crystal; symmetry; system; theory; formation enthalpy [eV]
Ga3PAs2; P3m1; neutral P vacancy, 24-atom cell, from the pure elements; MACE-MPA-0 (machine-learned potential); 2.63
ZnCd₃S₄; P4̄3m; neutral S vacancy, pure-element reservoirs, 32-atom supercell; r2SCAN; 2.77